Calculated properties

Q: What does HSE06 on r²SCAN+rVV10 geometries give for monoclinic (P21/c) Hf0.5Zr0.5O2 with Pb on 9.38% of the cation sites and compensating vacancies on 4.69% of the O sites (stress-free, one quasi-random Zr15Hf14Pb3O61 cell) (remark: not checked against measurements)?
A: The highest occupied electronic level measured from that of the polar Pca2_1 structure, with energies lined up at the anions is 0.21 eV and the conduction band minimum relative to that of the polar Pca21 phase (aligned at the anions) is 0.20 eV.

Q: What does HSE06 on r²SCAN+rVV10 geometries give for antipolar orthorhombic Pbca ZrO$_2$ with a nickel cation fraction of 9.38% and a compensating oxygen-vacancy concentration of 4.69% of O sites (stress-free, Zr$_{29}$Ni$_3$O$_{61}$ SQS supercell, one configuration) (remark: not checked against measurements)?
A: The highest occupied electronic level measured from that of the polar Pca2_1 structure, with energies lined up at the anions is 0.17 eV and the conduction band minimum relative to that of the polar Pca21 phase (aligned at the anions) is -0.20 eV.